Simulation summary

Task: estimate the DFT (PBEsol) result for MgCu2O4 in Imma.
Answer: a-axis lattice constant 5.809 angstrom, length of lattice vector b 5.848 angstrom and lattice parameter c 8.206 angstrom

Q: What does PBEsol+DMFT give for a (100) film of CaMn2NP (about 7 Å thick (on the ordered crystal's own axes))?
A: The largest local d moment surviving at long times in the paramagnet is 2.779 μ_B and the highest instantaneous on-site magnetic moment of the d electrons is 3.145 μ_B.

Task: estimate the DFT (PBEsol) result for Zr at the Hf position in Hf2CrB6 in No. 162 (1 out of 6).
Answer: electronic density of states near the Fermi level (within about 0.4 eV) 0.271 states/eV per atom, spin polarisation in the vicinity of the Fermi level 38.49 %, net magnetic moment of the simulation cell (spin only) 5.636 μ_B and maximum local spin moment 1.786 μ_B

Task: estimate the r2SCAN meta-GGA result for Ti3AlO in No. 63.
Answer: volume 14 Å3/atom

Task: estimate the PBEsol+D3 result for S substituting for Se (3-fold site) in a sheet of Bi2Sb2Se3Te3 (1 in 6) (remark: doubtful: it includes the strain energy of another functional's geometry).
Answer: substitution energy 0.0 eV

Task: estimate the r2SCAN meta-GGA result for As at the Ru position in RuAl2 in No. 139 (1 out of 9).
Answer: a-axis lattice constant 3.134 angstrom, lattice parameter c 8.606 angstrom, average bond length at the dopant site (14 nearest neighbors) 2.902 angstrom and relative change in mean atomic volume 2.687 %

Q: What does HSE06 hybrid DFT give for a neutral As vacancy (site 2 of 2) in Ga2Al2As3Sb in No. 35 (32-atom supercell, referenced to the pure elements) (remark: doubtful: it includes the strain energy of another functional's geometry)?
A: The E_f is 3.8 eV.

Task: estimate the r2SCAN meta-GGA result for ZnSbTe2Cl in C2/m.
Answer: E_f -0.4 eV per atom

Task: estimate the HSE06 hybrid DFT result for Ba3CaLa2Nb2O12 in No. 6.
Answer: mean separation ⟨d⟩ between barium and its 5 closest neighbors 2.718 angstrom and mean separation ⟨d⟩ between calcium and its 5 closest neighbors 2.503 angstrom

Task: estimate the r2SCAN meta-GGA result for FeRuPd2Ni4B4 in No. 38.
Answer: electronic density of states near the Fermi level (within about 0.4 eV) 0.677 states/eV per atom, spin polarisation in the vicinity of the Fermi level -13.59 %, maximum local spin moment 2.870 μ_B and mixing energy relative to FePdNi2B2 and RuPdNi2B2 in the Fmm2 structure 3.288 meV/atom

Q: What does HSE06 hybrid DFT give for Si at the Ga position (site 2 of 3) in In3Ga3PAs5 in No. 8 (1 out of 9)?
A: The calculated largest gap near EF is 0.639 eV and the calculated energy gap between occupied and unoccupied states is 0.000 eV.

Q: What does r2SCAN meta-GGA give for a neutral H interstitial in α-Na3SbS4 (32-atom supercell, referenced to the pure elements)?
A: The E_f is 0.9 eV.

Task: estimate the r2SCAN meta-GGA result for a (110)-oriented surface of Sc2PdAg in No. 123 (t_film = 9.4 Å).
Answer: work function φ 3.5 eV

Task: estimate the r2SCAN meta-GGA result for La3CrAlS7 in No. 173.
Answer: calculated largest gap near EF 0.728 eV and calculated energy gap between occupied and unoccupied states 0.055 eV

Task: estimate the SOGGA11 result for a neutral Zn interstitial in Pd3ZnO6 in Cmmm (40-atom cell, from the pure elements) (remark: doubtful: it includes the strain energy of another functional's geometry).
Answer: E_f 1.7 eV

Task: estimate the DFT (PBEsol) result for a neutral Sb-on-Ga antisite (site 4 of 5) in InGa5AlSb7 in Cm (28-atom cell, from the pure elements).
Answer: E_f 1.7 eV

Task: estimate the HISS result for a (010)-oriented surface of BaScAuSe3 in No. 11 (t_film = 4.1 Å).
Answer: CBM depth below vacuum 3.2 eV

Task: estimate the HSE12s result for a (101)-oriented surface of CoPd4Al5 in No. 123 (t_film = 5.8 Å) (remark: doubtful).
Answer: work function φ 4.3 eV

Q: What does HSE06 hybrid DFT give for Sn substituting for Fe in L12 Fe3Pt in Pm-3m (1 in 24) (remark: doubtful: the cells may differ in a second way, such as a distortion that only some of them made, so their differences needn't come from the stated change)?
A: The substitution energy is -1.2 eV.

Task: estimate the DFT (PBEsol) result for Sc at the La position in Ba2LaFeO6 in No. 225 (1 out of 4).
Answer: net magnetic moment of the simulation cell (spin only) 12 μ_B and maximum local spin moment 2.371 μ_B

Task: estimate the HSE06 hybrid DFT result for Li2BaSrSb2 in No. 164.
Answer: E_f -1.1 eV per atom

Q: What does r2SCAN meta-GGA give for neutral antisite Ni on the Mg sublattice (6-fold site) in Mg3Ni4P4 in No. 12 (calculated in a cell of 33 atoms)?
A: The average outward relaxation of the first-neighbor shell around the defect is -0.047 angstrom and the maximum atomic displacement in the host lattice is 0.130 angstrom.

Q: What does r2SCAN meta-GGA give for Al at the Mo position in D019 MoCo3 (1 out of 6)?
A: The a-axis lattice constant is 5.050 angstrom, the lattice parameter c is 4.061 angstrom, the average bond length at the dopant site (12 nearest neighbors) is 2.527 angstrom and the relative change in mean atomic volume is -1.156 %.

Task: estimate the r2SCAN meta-GGA result for S at the O position in rutile VO2 in No. 136 (1 out of 16).
Answer: electronic density of states near the Fermi level (within about 0.4 eV) 0.228 states/eV per atom, spin polarisation in the vicinity of the Fermi level 98.78 %, net magnetic moment of the simulation cell (spin only) 8 μ_B and maximum local spin moment 1.124 μ_B